DFT results

## gas-phase protolysis Ni(CH2CHCH2)Cp + (CH3)2NNH2 → Ni(CH3N(CH3)NH)Cp + CH3CHCH2
ωB97X-D3(BJ) results
length of the newly formed Ni–N bond in the first product: 1.86 angstrom
Ni–N Mayer bond order in the first product (new bond): 1.39
Hirshfeld partial charge on the Ni atom of the first product: 0.09 e
distance between the newly bonded H and C atoms in the second product: 1.10 angstrom
H-C Mayer BO (bond formed, product 2): 0.96

## the transition state of the gas-phase protolysis Ni(dmap)2 + CH3OH → Ni(CH3O)(dmap) + Hdmap, singlet path; Hdmap: 1-dimethylamino-2-propanol, dmap: 1-dimethylamino-2-propoxide
ωB97X-V results
remark: spin-contaminated
breaking Ni–N bond length: 2.04 angstrom
MBO(Ni–N) for the breaking bond: 0.76
breaking H–O bond length: 1.28 angstrom
MBO(H–O) for the breaking bond: 0.39
interatomic distance R(Ni-O) of the incipient bond: 2.16 angstrom
Mayer bond index for the forming Ni-O bond: 0.30